Simulation summary

Compound, Method, Remark, Ta-F bond length in the transition state (breaking bond) [Å], Magnitude of the imaginary frequency at the transition state in the rigid-slab approximation [cm⁻¹], net atomic Bader charges summed over the adsorbate in the transition state [e], E_ZPE(TS) − E_ZPE(IS) [eV]
bond scission in Ta(HF)(NH)F₂* to give Ta(NH)F₂* and HF* on the N-terminated ε-TaN(101̄1) slab, rev-vdW-DF2, freeing the products takes more than this barrier; a reactant or product has no intact minimum, 2.98, 52, -0.37, -0.01